Calculated properties

(101) face of α-cristobalite (SiO₂) bearing 4.9 single silanols (≡Si–OH) per square nanometre, reaction O-GeH3* + H2O → O-GeH2(OH)* + H2 (co-reactant's ligand exchange; following O-H* + Ge2H6 → O-GeH3* + GeH4; the grafted Ge is bonded to one O of the surface; GeH3 = germyl), lateral cell size 1.63 nm² by rev-vdW-DF2//r2SCAN+rVV10 (remark: not checked against measurements) -> reactant adsorption energy (negative if bound) -0.67 eV, overall reaction energy ΔE (isolated reactants → isolated products) -0.59 eV, energy change on going from infinitely separated reactants to surface-bound products, before any desorb -0.67 eV, volatile by-product desorption energy 0.08 eV
F-terminated m-HfO₂(1̄11) (18.3 F nm⁻²), C atom (bonded to 2 O and C) of intact adsorbed CF3COOH, θ = 0.76 nm⁻² by r2SCAN+rVV10 (remark: the surface is metastable, as it has a lower form; a bond of the surface opens) -> min. C-O bond distance 1.23 Å, maximum C–O bond length 1.28 Å, C–C bond length 1.55 Å, height along the surface normal, measured from the adsorbate-free slab's topmost heavy atom 1.1 Å